Calculated properties

At the DFT (PBEsol) level, MnZn₃Te₄ [P-42m, tetragonal] ((110) plane strained biaxially by +0.8%) shows a calculated electronic band gap of 0.89 eV.
According to vdW-DF3-opt1, TiRh₂Cu [P4/mmm, tetragonal] has a calculated electronic band gap of 0.00 eV.
According to HSE06 hybrid DFT, ordered KCd₀.₅Zn₀.₅F₃ [Fm-3m, cubic] has a calculated electronic band gap of 5.57 eV.
At the DFT-LDA level, RbPTe₃ [Immm, orthorhombic] shows a calculated electronic band gap of 0.00 eV.
At the HISS level, MgCdHg3Se5 [R3m] shows a calculated electronic band gap of 0.86 eV.
According to HSE06 hybrid DFT, BaZnSiGe₂ [I4mm, tetragonal] has a calculated electronic band gap of 0.00 eV.
At the HISS level, NbSTe [P3m1] shows a calculated electronic band gap of 0.00 eV.
At the HSE06 hybrid DFT level, Pb₂SiGe₂ [Cm, monoclinic] (lattice parameters set to Sn₂SiGe₂ values) shows a calculated electronic band gap of 0.00 eV.
At the HSE06 hybrid DFT level, ordered Mg₀.₄Zn₀.₆Se₀.₈Te₀.₂ [R3m, rhombohedral] (-3.6% strain applied along the [1-100] axis) shows a calculated electronic band gap of 1.32 eV.
According to SCAN+rVV10, gallium antimonate [C2/m, monoclinic] (lattice parameters set to ScSbO₄ values) has a calculated electronic band gap of 0.96 eV.
At the r2SCAN meta-GGA level, WRu4Al3 [I4/mmm] (-0.75% uniaxial strain along [100]) shows a calculated electronic band gap of 0.00 eV.
According to HSE06 hybrid DFT, Au₂B [Pnnm, orthorhombic] has a calculated electronic band gap of 0.00 eV.